{"compound": "Zr4Ta2SiC4", "space_group": "C2/m, no. 12", "method": "AM05", "remark": "doubtful: it includes the strain energy of another functional's geometry", "formation energy referenced to the C2/m phases of Zr4Ta2C5 and Zr4Ta2Si5 [meV/atom]": 162.2}